DFT-PBEsol predicts that Al2Ga2P3As (space group C2) has a lattice constant a of 12.31 Å, a lattice constant b of 5.507 Å and a lattice constant c of 5.507 Å.
WC gives the (010) Pb3S2Se surface (space group P2_1/m) (4.2 Å film) (remark: doubtful: it includes the strain energy of another functional's geometry) a surface energy of 0.3 J/m².
r2SCAN+SOC gives the (11-20) surface of Ti4InSnC2 (space group P-6m2) (7.8 Å film) a work function of 3.6 eV.
SevenNet-0 (machine-learned potential) predicts that Pd4TiZrHf2Ge8 (space group I4mm) has a transverse speed of sound in a polycrystal of 1.924 km/s and an elastic Debye temperature of 250.4 K.
DFT-PBEsol gives InHf2N (space group R3m) a density of states within about 0.4 eV of the Fermi level of 0.361 states/eV per atom.
DFT-r2SCAN predicts that the (110) Al2AuTi3 surface (space group P4/mmm) (6.0 Å film) has a calculated band gap of 0.0 eV.
DFT-r2SCAN gives La_{K}× in Fe2LaKO6 (space group P4/mmm) (40-atom cell, from the pure elements) (remark: doubtful) a defect formation energy of -6.5 eV.
DFT-HSE06 predicts that V_{O}× (site 1 of 4) in CuPdP2O7 (space group C2) (33-atom cell, from the pure elements) (remark: not the ground state; doubtful: it includes the strain energy of another functional's geometry) has a defect formation energy of 3.9 eV.
HISS predicts that Au substituting for Cd (site 1 of 7) in Cd7HgSe7Te (space group P3m1) (1 in 21) (remark: doubtful) has a net spin moment of the cell of 0.000 μB and a largest spin moment on one atom of 0.054 μB.
DFT-r2SCAN gives C_{i}× in Bi3In4 (space group R-3) (28-atom cell) a density of states within about 0.4 eV of the Fermi level of 0.431 states/eV per atom.
MACE-MPA-0 (machine-learned potential) predicts that CdZn2Be3Se3Te3 (space group P31m) has a volume of 24 Å³ per atom.
DFT-HSE06 gives WZr3HfC5 (space group R3m) a density of states within about 0.4 eV of the Fermi level of 0.169 states/eV per atom.
DFT-r2SCAN predicts that Sn_{Ga} in GaAgSc2 (space group P4/mmm) (1 in 8) has a density of states within about 0.4 eV of the Fermi level of 0.674 states/eV per atom.
PBEsol+SOC predicts that Cu2UAs2 (space group P-3m1) has a density of states within about 0.2 eV of the Fermi level of 0.933 states/eV per atom, a largest spin moment on one atom of 1.702 μB and a largest orbital moment on one atom, in size of 2.279 μB.
r2SCAN+D3(BJ)-ATM predicts that MoScMgO4 (space group Imma) has a density of states within about 0.4 eV of the Fermi level of 0.366 states/eV per atom.
DFT-r2SCAN gives the (001) surface of ZrNbSb (space group I4/mmm) (7.4 Å film) a mean distance to the nearest neighbour of 2.912 Å, a distance between the film's outermost nuclei of 4.428 Å and a shortest distance between two atoms of 2.911 Å.